Computed values

formula; case; functional; result
α-cristobalite SiO₂(101) with 4.9 Cl per nm² and adsorbed HF; coverage 0.61 per nm², intact; r²SCAN+rVV10; "shortest hydrogen bond donated by the adsorbate's F-H group, H···O distance 1.92 Å; largest adsorption-induced change in F-H bond length 0.010 Å"
SiHMe(OEt)2 adsorbed on hydroxylated α-Al2O3(0001), with 15.3 bridging OH per nm²; coverage 0.73 per nm², intact; r²SCAN+rVV10; "shortest donor-H-to-acceptor distance in O-H···O hydrogen bonds from the surface 1.92 Å; largest adsorption-induced change in Si-O bond length 0.018 Å; largest adsorption-induced change in C-O bond length 0.016 Å"